Dilute Hf incorporated on the Ta sublattice (Hf<sub>Ta</sub>) in alpha-Ta<sub>2</sub>C in P-3m1, trigonal was studied in r2SCAN meta-GGA (remark: with a chemical potential of -0.64 eV for the replaced atom), where its enthalpy of solution from the pure element equals -0.71 eV.
Rh at infinite dilution in orthorhombic Sn<sub>2</sub>CuSr in Cmcm, orthorhombic was studied in r2SCAN meta-GGA (remark: it replaces Cu; with a chemical potential of -0.06 eV for the replaced atom), where its enthalpy of solution from the pure element equals -0.90 eV.
Within r2SCAN meta-GGA, dilute O incorporated on the N sublattice (O<sub>N</sub>) in antiperovskite CuMn<sub>3</sub>N (remark: with a chemical potential of -1.2 eV for the replaced atom) is found to have an enthalpy of solution from the pure element of -2.44 eV.
Co at infinite dilution in fluorite-type NiSi<sub>2</sub> was studied in r2SCAN meta-GGA (remark: it replaces Ni; with a chemical potential of -1.05 eV for the replaced atom), where its enthalpy of solution from the pure element equals -1.63 eV.
Within r2SCAN meta-GGA, Ru at infinite dilution in θ-Al<sub>2</sub>Cu in I4/mcm, tetragonal (remark: it replaces Cu; with a chemical potential of -0.48 eV for the replaced atom) is found to have an enthalpy of solution from the pure element of -1.26 eV.
Within r2SCAN meta-GGA, a dilute Cu solute in Ti7TaC8 in Fm-3m (remark: it replaces C; with a chemical potential of -1.02 eV for the replaced atom) is found to have an enthalpy of solution from the pure element of 2.06 eV.
Within r2SCAN+rVV10, Cu at infinite dilution in tetragonal In<sub>2</sub>SbAs in P-4m2, tetragonal (remark: it replaces In; with a chemical potential of -0.4 eV for the replaced atom) is found to have an enthalpy of solution from the pure element of 1.21 eV.
Al at infinite dilution in WC-type MoP was studied in r2SCAN meta-GGA (remark: it replaces P; with a chemical potential of -1.42 eV for the replaced atom), where its enthalpy of solution from the pure element equals 0.37 eV.
Within r2SCAN meta-GGA, Sb at infinite dilution in cubic SiP<sub>2</sub> (remark: it replaces Si; with a chemical potential of -0.43 eV for the replaced atom) is found to have an enthalpy of solution from the pure element of 1.11 eV.
Rh at infinite dilution in cubic Cu<sub>6</sub>YO<sub>8</sub> in Fm-3m, cubic was studied in r2SCAN meta-GGA (remark: it replaces Y; with a chemical potential of -8.09 eV for the replaced atom), where its enthalpy of solution from the pure element equals -0.36 eV.
A dilute Ta solute in V2AlC MAX phase in P63/mmc was studied in r2SCAN meta-GGA (remark: it replaces V; with a chemical potential of -0.86 eV for the replaced atom), where its enthalpy of solution from the pure element equals -0.62 eV.
Within r2SCAN meta-GGA, a dilute As solute in Ni4B3 in C2/c (remark: it replaces B; with a chemical potential of -0.23 eV for the replaced atom) is found to have an enthalpy of solution from the pure element of 1.81 eV.
Within r2SCAN meta-GGA, a dilute C solute on Ge's site in A15 Nb3Ge in Pm-3n (remark: with a chemical potential of -1.53 eV for the replaced atom) is found to have an enthalpy of solution from the pure element of 2.09 eV.
A dilute Si solute in Sr2RhO4 in I4/mmm was studied in r2SCAN meta-GGA (remark: it replaces Rh; with a chemical potential of -1.28 eV for the replaced atom), where its enthalpy of solution from the pure element equals -7.27 eV.
Within r2SCAN meta-GGA, a dilute O solute on B's site in La3Ni13B2 in P6/mmm (remark: with a chemical potential of -1.02 eV for the replaced atom) is found to have an enthalpy of solution from the pure element of -1.26 eV.
Si at infinite dilution in monoclinic Al<sub>8</sub>Mo<sub>3</sub> in C2/m, monoclinic was studied in r2SCAN meta-GGA (remark: it replaces Al; with a chemical potential of -0.44 eV for the replaced atom), where its enthalpy of solution from the pure element equals -0.24 eV.
Sb at infinite dilution in antiperovskite SnSc<sub>3</sub>C was studied in r2SCAN meta-GGA (remark: it replaces Sn; with a chemical potential of -2.75 eV for the replaced atom), where its enthalpy of solution from the pure element equals -2.78 eV.
Zn at infinite dilution in C54 TiGe<sub>2</sub> was studied in r2SCAN meta-GGA (remark: it replaces Ge; with a chemical potential of 0.0 eV for the replaced atom), where its enthalpy of solution from the pure element equals 0.37 eV.
Within r2SCAN meta-GGA, a dilute Y solute in L12 Mn3Ge in Pm-3m (remark: it replaces Mn; with a chemical potential of -0.05 eV for the replaced atom) is found to have an enthalpy of solution from the pure element of 0.92 eV.
A dilute In solute in δ-TaN in Fm-3m was studied in r2SCAN meta-GGA (remark: it replaces Ta; with a chemical potential of -0.6 eV for the replaced atom), where its enthalpy of solution from the pure element equals 1.62 eV.
Within r2SCAN meta-GGA, Ga at infinite dilution in tetragonal Zr<sub>3</sub>Te in I-4, tetragonal (remark: it replaces Te; with a chemical potential of -2.31 eV for the replaced atom) is found to have an enthalpy of solution from the pure element of -1.80 eV.
Within r2SCAN meta-GGA, Ag at infinite dilution in tetragonal LaB<sub>2</sub>C<sub>2</sub> in P4/mbm, tetragonal (remark: it replaces La; with a chemical potential of -1.74 eV for the replaced atom) is found to have an enthalpy of solution from the pure element of 2.74 eV.
Within r2SCAN meta-GGA, a dilute Mn solute in Ca2RhCu3 in R-3m (remark: it replaces Cu; with a chemical potential of -0.16 eV for the replaced atom) is found to have an enthalpy of solution from the pure element of 0.18 eV.
A dilute La solute in ScGe in Cmcm was studied in r2SCAN meta-GGA (remark: it replaces Sc; with a chemical potential of -1.79 eV for the replaced atom), where its enthalpy of solution from the pure element equals -0.85 eV.
Within r2SCAN meta-GGA, a dilute Ru solute in Zr5Si4 in P41212 (remark: it replaces Zr; with a chemical potential of -0.72 eV for the replaced atom) is found to have an enthalpy of solution from the pure element of -0.01 eV.
P at infinite dilution in monoclinic Fe<sub>6</sub>Ge<sub>5</sub> in C2/m, monoclinic was studied in r2SCAN meta-GGA (remark: it replaces Ge; with a chemical potential of 0.0 eV for the replaced atom), where its enthalpy of solution from the pure element equals -0.49 eV.
Within r2SCAN meta-GGA, Cu at infinite dilution in purple plague (Al<sub>2</sub>Au) (remark: it replaces Au; with a chemical potential of -1.45 eV for the replaced atom) is found to have an enthalpy of solution from the pure element of -0.58 eV.
Within r2SCAN meta-GGA, Al at infinite dilution in cubic Rh<sub>3</sub>La<sub>4</sub> in I-43d, cubic (remark: it replaces La; with a chemical potential of -0.28 eV for the replaced atom) is found to have an enthalpy of solution from the pure element of -0.08 eV.
W at infinite dilution in orthorhombic NiGe was studied in r2SCAN meta-GGA (remark: it replaces Ni; with a chemical potential of -0.53 eV for the replaced atom), where its enthalpy of solution from the pure element equals 1.50 eV.
Bi at infinite dilution in KSbO3-type Ir<sub>3</sub>La<sub>3</sub>O<sub>11</sub> was studied in r2SCAN meta-GGA (remark: it replaces La; with a chemical potential of -7.81 eV for the replaced atom), where its enthalpy of solution from the pure element equals -1.93 eV.
Sn at infinite dilution in cubic Hf<sub>2</sub>C in Fd-3m, cubic was studied in r2SCAN meta-GGA (remark: it replaces Hf; with a chemical potential of 0.0 eV for the replaced atom), where its enthalpy of solution from the pure element equals 2.99 eV.
Within r2SCAN meta-GGA, Ni at infinite dilution in orthorhombic Pd<sub>3</sub>S in Cmcm, orthorhombic (remark: it replaces Pd; with a chemical potential of -0.06 eV for the replaced atom) is found to have an enthalpy of solution from the pure element of 0.17 eV.